First-principles data

Ba6Y6RhPd24Zn8 (space group Pm-3m) | DFT (r2SCAN) | G-modulus: 34 GPa | elastic modulus: 91 GPa
W3Zn5Al10 (space group P321) | r2SCAN+rVV10 | compression modulus: 127 GPa
Hf2B3Bi (space group P-3m1) | DFT (r2SCAN) | ΔEf: -0.8 eV atom⁻¹
Ca4SnS5 (space group C2/m) | DFT (r2SCAN) | G-modulus: 39 GPa | elastic modulus: 95 GPa
MgTi2O3(01-12) surface (space group R-3m) | DFT (r2SCAN) | γ_surf: 1.7 J/m^2
LiAlC (space group R-3m), reaction: uptake_O2 | the RPA on a reaction (on r2SCAN's orbitals, with some energies from r2SCAN+rVV10) (remark: from its rivals) | RPA energy released on O2 uptake: 11.33 eV per molecule
Nb3Al2C (space group P4_132) | DFT (r2SCAN) | G-modulus: 123 GPa | elastic modulus: 307 GPa
NaTi2SnB3 (space group P-3m1) | DFT (r2SCAN) | average surface energy γ_avg of the Wulff particle: 0.74 J/m^2 | proportion of the equilibrium particle surface occupied by the dominant facet type: 72 % | equilibrium crystal shape (ECS) flatness: 4.81 | elongation ratio of the Wulff shape: 1 | sphericity Ψ of the equilibrium particle shape: 0.63 | E_f of a 5 nm nanoparticle: -0.613 eV atom⁻¹
BiCu2SbS4 (space group Pmc2_1) | r2SCAN+D4 | compression modulus: 58 GPa
Ra3SnO (space group P6_3/mmc) | hybrid DFT (HSE06) | magnetization M: 0.0 μB per atom
Hf4AsN4Te(20-1) surface (space group P2/m) | DFT (r2SCAN) | γ_surf: 0.9 J/m^2
Lu3CuSiS7(10-10) surface (space group P6_3) | DFT (r2SCAN) | γ_surf: 0.7 J/m^2
YCo3O6 (space group C2/m) | hybrid DFT (HSE06) | calculated smallest direct band-gap energy Eg,dir: 4.26 eV
Pd3S8(21-31) surface (space group R-3) | DFT (r2SCAN) | γ_surf: 0.4 J/m^2
Cu2Bi3I2 (space group R-3m) | r2SCAN+rVV10 | density: 7.69 g/cc | energy relative to competing phases: 260 meV per atom | cohesion energy: 2.62 eV atom⁻¹ | density of states at the Fermi energy: 0.53 per eV per atom
Hg4Zn3BeSe8 (space group C2) | G0W0 with spin-orbit coupling | calculated bandgap: 1.2 eV
Fe4CoAs4 (space group I4/m) | DFT (r2SCAN) | G-modulus: 27 GPa | elastic modulus: 72 GPa
Ni2Rh3Pt3 (space group Im-3m) | DFT (r2SCAN) | V/N: 14 A^3/atom
CaRe8Ru47 (space group P-6m2) | DFT (r2SCAN) | surface energy for the energetically favored orientation and termination: 1.20 J/m^2 | Φ (lowest-energy face, lowest-energy termination): 1.92 eV
YOF(001) surface (space group Pnma) | DFT (r2SCAN) | γ_surf: 1.1 J/m^2
Au2Si9O19 (space group Cmcm) | hybrid DFT (HSE06) | ΔEf: -2.6 eV atom⁻¹
PaCoSn (space group F-43m) | r2SCANh | ΔEf: -0.4 eV atom⁻¹
pyrochlore Er2V2O7 | hybrid DFT (HSE06) | density: 7.49 g/cc | energy relative to competing phases: 44 meV per atom
La3SnSb4S12 (space group P1) | r2SCAN+rVV10 | density: 4.70 g/cc | energy relative to competing phases: 74 meV per atom | cohesion energy: 4.33 eV atom⁻¹